Simulation summary

We ran DFT (LDA) on a neutral vacancy on the Zr sublattice in ordered Zr<sub>0.5</sub>Hf<sub>0.5</sub>O<sub>2</sub> in I-4m2, tetragonal (30-atom supercell, elemental reference states) (remark: doubtful: it includes the strain energy of another functional's geometry) and found that its E<sub>form</sub> is 18.74 eV.

When a neutral Ru vacancy (next to 4 Pt and 8 Ru) in Ru2Pt in R32 (24-atom cell, Pt-rich) is calculated with DFT-PBEsol, the E<sub>form</sub> is 1.80 eV.

We ran DFT-PBE on a neutral vacancy on the Sc sublattice (site 3 of 3) in Al1 N3 Sc2 in P2/m, monoclinic (24-atom supercell, elemental reference states) and found that its E<sub>form</sub> is 9.41 eV.

We ran MACE-MPA-0 (machine-learned potential) on a neutral Li vacancy in a sheet of LiOH (24-atom cell, from the pure elements) and found that its E<sub>form</sub> is 4.19 eV.

We ran DFT-PBE on a neutral Pd-on-Au antisite in PdAu in R-3m (under -0.5% of biaxial strain in the (0001) plane ({111} on the underlying cubic axes), 32-atom cell, Pd-rich) (remark: doubtful: it includes the strain energy of another functional's geometry) and found that its E<sub>form</sub> is -0.06 eV.

We ran DFT-PBEsol on a neutral O vacancy (site 1 of 3) in Ba3Si6N4O9 in P3 (44-atom cell, from the pure elements) and found that its E<sub>form</sub> is 5.57 eV.

We ran DFT-PBE on neutral antisite Hg on the Zn sublattice (site 3 of 3) in Hg1 Mg1 S5 Zn3 in Cm, monoclinic (30-atom supercell, elemental reference states) (remark: doubtful: it includes the strain energy of another functional's geometry) and found that its E<sub>form</sub> is 1.59 eV.

We ran rSCAN on neutral antisite Ti on the Sr sublattice in cubic SrTiO<sub>3</sub> (40-atom supercell, elemental reference states) (remark: doubtful: it includes the strain energy of another functional's geometry) and found that its E<sub>form</sub> is 4.44 eV.

We ran MS2 on neutral antisite Pd on the Ti sublattice in Pd2 Pt1 Si4 Ti1 in Pm, monoclinic (32-atom supercell, elemental reference states) (remark: doubtful: it includes the strain energy of another functional's geometry) and found that its E<sub>form</sub> is 1.17 eV.

We ran PBE+rVV10L on a neutral Ti vacancy in HfTiO4 in P21/m (24-atom cell, from the pure elements) (remark: doubtful: it includes the strain energy of another functional's geometry) and found that its E<sub>form</sub> is 12.45 eV.

When neutral antisite Nb on the Y sublattice (site 2 of 2) in Nb1 O8 Ta1 Y2 in P2, monoclinic (24-atom supercell, elemental reference states) is calculated with DFT-PBEsol (remark: doubtful: it includes the strain energy of another functional's geometry), the E<sub>form</sub> is 5.53 eV.

When a neutral H interstitial in trigonal Se in P3121 (under +3% of biaxial strain in the (0001) plane, 27-atom cell, from the pure elements) is calculated with r2SCAN+D3(BJ)-ATM (remark: doubtful: it includes the strain energy of another functional's geometry), the E<sub>form</sub> is 0.91 eV.

We ran DFT-PBEsol on the neutral Tl self-interstitial in I1 Tl1 in I4/mmm, tetragonal ((001) biaxial strain ε = +1%, 32-atom cell, I-rich limit) (remark: doubtful: it includes the strain energy of another functional's geometry) and found that its E<sub>form</sub> is 2.39 eV.

When neutral antisite C on the N sublattice in Al2 C1 Hf4 N1 in P-3m1, trigonal (32-atom supercell, elemental reference states) is calculated with DFT-PBEsol (remark: doubtful: it includes the strain energy of another functional's geometry), the E<sub>form</sub> is 1.54 eV.

When a neutral vacancy on the O sublattice (next to 1 Cd and 3 In) in Cd1 In4 O8 Zn1 in F-43m, cubic (28-atom supercell, elemental reference states) is calculated with DFT-PBEsol (remark: doubtful), the E<sub>form</sub> is 3.61 eV.

When a neutral vacancy on the N sublattice (site 2 of 2) in As3 In6 N2 Sb1 in P3m1, trigonal (36-atom supercell, elemental reference states) is calculated with SCAN (remark: doubtful: it includes the strain energy of another functional's geometry), the E<sub>form</sub> is -0.62 eV.